crystal & space group & system & method & remark & result \\
\hline
Al3Ag & Cmmm, No. 65 & +1.6% strain along [010], no Poisson relaxation & PBE & - & near-Fermi-level density of states (DOS, window half-width ≈ 0.2 eV) 0.357 states/eV per atom \\
TiTa2NbC4 & C2/m & - & AM05 & - & near-Fermi-level density of states (DOS, window half-width ≈ 0.2 eV) 0.328 states/eV per atom \\
ordered Hf0.5Zr0.5W2 & F-43m, No. 216 & - & r2SCAN & - & near-Fermi-level density of states (DOS, window half-width ≈ 0.2 eV) 0.380 states/eV per atom \\
NiCo2FeB2 & Cm, No. 8 & - & LAK & - & near-Fermi-level density of states (DOS, window half-width ≈ 0.2 eV) 0.454 states/eV per atom; spin polarization P close to the Fermi level -28.89 %; largest local magnetic moment (spin contribution) 2.863 μ_B \\
W3ZrSi5 & Cm & - & optB88-vdW & - & near-Fermi-level density of states (DOS, window half-width ≈ 0.2 eV) 0.373 states/eV per atom \\
MoZr4N5 & R-3m, No. 166 & fixed Ti4MoN5 cell & PBEsol & doubtful & near-Fermi-level density of states (DOS, window half-width ≈ 0.2 eV) 0.319 states/eV per atom \\
MoCoSi & F-43m & -3% biaxial strain in the (001) plane & PBEsol & - & near-Fermi-level density of states (DOS, window half-width ≈ 0.2 eV) 1.360 states/eV per atom; average v_F 1.905 10⁵ m/s; spin polarization P close to the Fermi level 25.36 %; largest local magnetic moment (spin contribution) 0.262 μ_B; strain energy per atom 28.82 meV atom⁻¹; mean in-plane stress σ_∥ (positive = tensile) -11.10 GPa \\
MoZrC2 & P4/mmm, No. 123 & fixed TaMoC2 cell & LDA & - & near-Fermi-level density of states (DOS, window half-width ≈ 0.2 eV) 0.398 states/eV per atom; average v_F 6.503 10⁵ m/s \\